First-principles data

crystal	method	remark	result
a-In₁₉Ge₁₃Se₆₈	r2SCAN+rVV10	a learned potential made the glass	harmonic heat capacity (500 K) 0.288 J/(g K); harmonic heat capacity (600 K) 0.290 J/(g K)
a-B₆₈C₃₂ (1.972 g/cm3)	r2SCAN+rVV10	a learned potential made the glass	pressure -5.3 GPa
a-Ge₁₄Ga₈Te₇₈	r2SCAN+rVV10	a learned potential made the glass	harmonic heat capacity (500 K) 0.214 J/(g K); harmonic heat capacity (600 K) 0.215 J/(g K)
amorphous 27.4Bi₂O₃–47.1PbO–25.5BaO (mol%)	r2SCAN+rVV10	a learned potential made the glass	mean Born charge (Ba) 2.78 e; mean Born charge (Bi) 3.38 e; mean Born charge (O) -2.43 e; mean Born charge (Pb) 2.55 e
amorphous 80.6HfO₂–9.4GeO₂–4.7Ta₂O₅–5.2SiO₂ (mol%)	r2SCAN	a learned potential made the glass	static dielectric constant 17.393
amorphous As31Ge22Te47	r2SCAN+rVV10	a learned potential made the glass; this method failed its lab check; its conductivities tend to be low	Allen-Feldman thermal conductivity (100 K) 0.129 W/(m K); Allen-Feldman thermal conductivity (150 K) 0.135 W/(m K); Allen-Feldman thermal conductivity (200 K) 0.137 W/(m K); Allen-Feldman thermal conductivity (250 K) 0.139 W/(m K); Allen-Feldman thermal conductivity (400 K) 0.140 W/(m K); Allen-Feldman thermal conductivity (500 K) 0.140 W/(m K)
a-Ge₃₃Te₄₀Se₂₇	r2SCAN+rVV10	a learned potential made the glass; this method failed its lab check; its conductivities tend to be low	Allen-Feldman thermal conductivity (100 K) 0.123 W/(m K); Allen-Feldman thermal conductivity (150 K) 0.128 W/(m K); Allen-Feldman thermal conductivity (200 K) 0.130 W/(m K); Allen-Feldman thermal conductivity (250 K) 0.131 W/(m K); Allen-Feldman thermal conductivity (400 K) 0.133 W/(m K); Allen-Feldman thermal conductivity (500 K) 0.133 W/(m K)
amorphous Hf51Zr40Sr9 oxide	r2SCAN+rVV10	a learned potential made the glass	Cahill-Pohl minimum thermal conductivity at 300 K 0.94 W/(m K); Cahill-Pohl minimum thermal conductivity at high temperature 1.1 W/(m K); longitudinal speed of sound 5.11 km/s; transverse speed of sound 2.66 km/s